First-principles data

At the MACE-MPA-0 (machine-learned potential) level, Bi2PbO5 (Cmc21) shows a volume of 17.0 Å³ per atom. According to DFT (PBEsol), Sr2Pt3Sb4 (P-4m2) has a volume of 25.3 Å³ per atom. At the DFT (PBEsol) level, WCu7 (Fm-3m) shows a volume of 12.0 Å³ per atom. At the MACE-MPA-0 (machine-learned potential) level, AuIn2SnBi (P3m1) shows a volume of 28.4 Å³ per atom.